Computed values

hexagonal Zr2Ni12P7(12-31) (space group P-6) / DFT (r2SCAN) / F adsorption energy (r2SCAN) -1.831 eV
Pt2Mo-type MoNi2(110) / DFT (r2SCAN) / F adsorption energy (r2SCAN) -1.17 eV
cubic Hf4NiRh(331) (space group F-43m), slab: large / DFT (r2SCAN) / F adsorption energy (r2SCAN) -3.068 eV
Ni4Nb2O9 (space group Pbcn), (110) surface, slab: large / DFT (r2SCAN) / F adsorption energy (r2SCAN) -0.194 eV
tetragonal ordered Hf0.8Zr0.2N (space group I4/m) / DFT (r2SCAN) / F adsorption energy (r2SCAN) -2.801 eV
orthorhombic ZrTa2B4(112) (space group Immm) / DFT (r2SCAN) / F adsorption energy (r2SCAN) -2.037 eV
tetragonal Hf2Bi(001) (space group I4/mmm), slab: large / DFT (r2SCAN) / F adsorption energy (r2SCAN) -2.114 eV
Ti3TcZn2 (space group P-3m1), (10-10) surface / DFT (r2SCAN) / F adsorption energy (r2SCAN) -2.19 eV